Computed values

At the DD-PBE0 on HSE06 geometries level, the point defect Pd_Mg in rock-salt MgO (charge 0, spin 1, about Oh symmetry, nucleus: Mg with 6 O at 2.04 to 2.11 Å, 4.24 Å from the atom with the most spin, mean of 6 alike) shows a magnesium-25 quadrupole coupling constant eQV_zz/h of -2.54 MHz and a spin density integrated over the atom's Voronoi cell of 0.007 electrons.